compound	theory	closest Mo separation at the diffusion saddle point (lowest-barrier hop) [angstrom]	height above the topmost atom of the clean surface at the saddle point of the lowest-barrier hop [angstrom]	atoms-in-molecules (AIM) charge at the saddle point of the minimum-barrier hop [e]	abs(μ<sub>spin</sub>) on the adatom (Hirshfeld, easiest-hop saddle) [Bohr magnetons]
a single Mg adatom on Mo(100)	DFT-PBEsol	2.78	2.12	0.77	0.00